{"formula": "perovskite SrTiO₃ with 1 Sr replaced by Nd and 1 Ti by Al in a supercell of 8 formula units", "case": "one quasi-random cell, stress-free, space group P1", "xc": "GGA-PBEsol", "remark": "not checked against measurements; 4f levels left out", "calculated band gap [eV]": 2.06}